r2SCAN-D4//ωB97X-D3(BJ) run on gaseous TaFCl2, name: dichlorofluorotantalum (remark: not checked against measurements) finished: vertical detachment energy (VDE) of the anion = 1.31 eV
CCSD(T)//ωB97X-D3(BJ) run on gaseous CrI, name: chromium monoiodide (remark: not checked against measurements; a ground state's spin is unsure; probably a little low, as the bonds to iodine come out too short) finished: vertical detachment energy (VDE) of the anion = 1.48 eV